Computed values

According to optB88-vdW, monoclinic Pb6S5Se (C2/m, No. 12) (remark: doubtful) has a harmonic average of the effective mass of holes over crystal directions of 0.138 m0.
At the DFT (PBEsol) level, monoclinic Pb2WO5 (C2/c, No. 15) (remark: doubtful) shows a harmonic average of the effective mass of holes over crystal directions of 0.733 m0.
According to DFT-LDA, monoclinic Rb2TeBr3Cl3 (Cm, No. 8) has a harmonic average of the effective mass of holes over crystal directions of 1.178 m0, a highest Γ-point phonon frequency of the simulation cell of 262.9 cm⁻¹ and a mixing enthalpy with respect to I4/m Rb2TeBr6 and I4/m Rb2TeCl6 of 8.131 meV/atom.
At the TASK level, monoclinic AlInB2PAs3 (Cm, No. 8) shows a harmonic average of the effective mass of holes over crystal directions of 0.251 m0.
According to WC, tetragonal BePbZnCdS4 (I-4, No. 82) has a harmonic average of the effective mass of holes over crystal directions of 0.513 m0.
According to OFR2, monoclinic ordered MgAs0.5P1.5 (C2, No. 5) has a harmonic average of the effective mass of holes over crystal directions of 0.349 m0.
At the rVV10 level, trigonal HfRuBr6 (P-31m, No. 162) (remark: doubtful) shows a harmonic average of the effective mass of holes over crystal directions of 6.277 m0.
At the HSE06 hybrid DFT level, triclinic ordered GaAlTe0.5S1.5Se (P1, No. 1) shows a harmonic average of the effective mass of holes over crystal directions of 1.196 m0 and a mixing enthalpy with respect to Cm GaAlS2Se and Cm GaAlTe2Se of 12.22 meV/atom.
According to MGGAC, tetragonal Pb3Hf2O7 (I4/mmm, No. 139) has a harmonic average of the effective mass of holes over crystal directions of 0.539 m0.
At the DFT (PBEsol) level, monoclinic Rb2Cd2SSe2 (C2/m, No. 12) (remark: doubtful) shows a harmonic average of the effective mass of holes over crystal directions of 0.583 m0.
At the rVV10 level, monoclinic NbOClBr2 (C2, No. 5) (remark: doubtful) shows a harmonic average of the effective mass of holes over crystal directions of 2.031 m0.
According to r²SCAN+rVV10, monoclinic SnZr2S2Se4 (C2, No. 5) (remark: doubtful: the gap is so narrow that the bands may be inverted) has a harmonic average of the effective mass of holes over crystal directions of 0.631 m0.